First-principles data

Q: What does PBEsol give for Al3GaP2Sb2 in C2 (remark: doubtful)?
A: The orientationally averaged electronic relative permittivity ε_r,∞ is 11.34 and the polarization-averaged long-wavelength refractive index is 3.368.

Task: estimate the PBEsol result for AlInSiS in Cc (remark: doubtful).
Answer: orientationally averaged electronic relative permittivity ε_r,∞ 11.10 and polarization-averaged long-wavelength refractive index 3.332